Simulation summary

1. As<sub>2</sub>Te<sub>2</sub>Se (R-3m), (0001) slab: r2SCAN+rVV10 valence band maximum below the vacuum level 5.0 eV
2. Na2YScSe4 (R-3m), (01-18) surface: DFT (r2SCAN) valence band maximum below the vacuum level 5.3 eV
3. PbBrF (lead fluorobromide) (Pnma), (101) slab: DFT (r2SCAN) valence band maximum below the vacuum level 6.7 eV
4. Sb2SiO5 (C2/c), (100) surface: r2SCAN+rVV10 valence band maximum below the vacuum level 7.3 eV
5. (110)-oriented HgAl2SiAs4 surface (Pmn21): DFT (r2SCAN) valence band maximum below the vacuum level 5.4 eV
6. rutile-type ZrO2 (P42/mnm), (110) surface: DFT (r2SCAN) valence band maximum below the vacuum level 7.5 eV
7. InZnGeN<sub>3</sub> (C222<sub>1</sub>), (310) slab: r2SCAN+rVV10 valence band maximum below the vacuum level 5.6 eV
8. Bi<sub>2</sub>Cu<sub>3</sub>La<sub>3</sub>Sb<sub>2</sub> (I2<sub>1</sub>3), (110) slab: DFT (r2SCAN) valence band maximum below the vacuum level 3.3 eV
9. LuTmO<sub>3</sub> (R-3), (01-12) slab: r2SCAN+rVV10 (remark: 4f levels left out) valence band maximum below the vacuum level 4.9 eV
10. Mg3W2Mo3N10 (R3m), (11-20) surface: DFT (r2SCAN) valence band maximum below the vacuum level 3.7 eV
11. GaBi<sub>2</sub>AsTe<sub>6</sub> (R-3), (0001) slab: r2SCAN+rVV10 valence band maximum below the vacuum level 5.2 eV
12. Tl2SiTe4 (P21/c), (100) surface: r2SCAN+rVV10 valence band maximum below the vacuum level 4.8 eV
13. AgNbO3 (Pbcm), (110) surface: DFT (r2SCAN) valence band maximum below the vacuum level 5.6 eV
14. Mg<sub>13</sub>LuCaLiSe<sub>15</sub>S (R3m), (11-20) slab: DFT (r2SCAN) valence band maximum below the vacuum level 4.3 eV
15. PbBi2Te4 (C2/c), (100) surface: r2SCAN+rVV10 valence band maximum below the vacuum level 4.8 eV
16. Zr<sub>2</sub>HfN<sub>4</sub> (C2/m), (203) slab: DFT (r2SCAN) valence band maximum below the vacuum level 5.5 eV
17. ordered Hf<sub>0.5</sub>Zr<sub>2.5</sub>N<sub>4</sub> (P2<sub>1</sub>/m), (10-1) slab: DFT (r2SCAN) valence band maximum below the vacuum level 5.0 eV
18. SnZn<sub>2</sub>P<sub>2</sub>Te (I-4m2), (116) slab: DFT (r2SCAN) valence band maximum below the vacuum level 5.4 eV
19. Ca5P8 (C2/m), (131) surface: DFT (r2SCAN) valence band maximum below the vacuum level 4.4 eV
20. Sr6Sn2NF (Fm-3m), (111) surface: DFT (r2SCAN) valence band maximum below the vacuum level 3.0 eV
21. Zn2BeO3 (Cmc21), (010) surface: DFT (r2SCAN) valence band maximum below the vacuum level 6.3 eV
22. Al<sub>3</sub>FeN<sub>4</sub> (P6<sub>3</sub>mc), (10-10) slab: DFT (PBEsol) valence band maximum below the vacuum level 5.1 eV
23. stannite-type ZnCu<sub>2</sub>GeTe<sub>4</sub>, (001) slab: DFT (r2SCAN) valence band maximum below the vacuum level 4.7 eV
24. SnCs<sub>2</sub>Te<sub>4</sub> (C2), (100) slab: r2SCAN+rVV10 valence band maximum below the vacuum level 4.3 eV